Q: What does DFT (PBE) give for Ag1 Se1 Te2 (I4/mmm)?
A: The DOS near E_F (about ±0.4 eV) is 0.425 states/eV per atom and the highest Gamma-point phonon wavenumber of the calculated cell is 131.5 cm-1.

Q: What does DFT (PBE) give for hafnium disulphide (P6_3mc) (remark: doubtful: it includes the strain energy of another functional's geometry)?
A: The formation energy from the elements is -1.65 eV atom⁻¹.

Task: estimate the PET-OMat-S (machine-learned potential) result for the (11-20) surface of GaAl2P3 (P3m1) (9.7 Å film).
Answer: E_surf 0.85 J/m²

Q: What does MEAM (force field) give for MnFeNi2 (I-4m2) (remark: not the ground state; without LO-TO splitting)?
A: The maximum zone-center phonon frequency (no LO-TO splitting) is 267 cm-1.